DFT results

## In3Al3NP5 (space group P3m1), +1.5% uniaxial strain along [1-100], other dimensions held
DFT-LDA results
E_strain: 2.027 meV per atom
axial stress under uniaxial loading (tensile positive): 2.107 GPa

## InTlNa2Br4 (space group P2/m, monoclinic), -1.5% strain applied along the [100] axis
N12 results
E_strain: 0.515 meV per atom
axial stress under uniaxial loading (tensile positive): -0.247 GPa

## RhLiRbCsBr6 (space group P3m1, trigonal), biaxially strained by +3% in the (11-20) plane
AM05 results
E_strain: 3.740 meV per atom
⟨σ_∥⟩ (tension positive): 0.583 GPa

## Hg4Cd2STe5 (space group P3m1, trigonal), +1% strain applied along the [1-100] axis
SOGGA results
E_strain: 0.267 meV per atom
axial stress under uniaxial loading (tensile positive): 0.327 GPa

## Cd2Sn2P3Sb (space group C2), +3% biaxial strain in the (010) plane
PET-OMat-S (machine-learned potential) results
E_strain: 10.40 meV per atom
⟨σ_∥⟩ (tension positive): 1.841 GPa

## Y2H2SeS3 (space group Pm), +0.75% uniaxial strain along [010]
rVV10 results
E_strain: 0.275 meV per atom
axial stress under uniaxial loading (tensile positive): 0.526 GPa

## W3Mo (space group Immm, orthorhombic), (010) biaxial strain, ε_∥ = +2%, ε_⊥ = 0
EAM (force field) results
E_strain: 25.68 meV per atom
⟨σ_∥⟩ (tension positive): 12.31 GPa

## Al3GaAs2Sb2 (space group P3m1, trigonal), [0001], [11-20] shear strain component = +3.38%
DFT-LDA results
E_strain: 2.401 meV per atom
shear component of the stress tensor: 0.903 GPa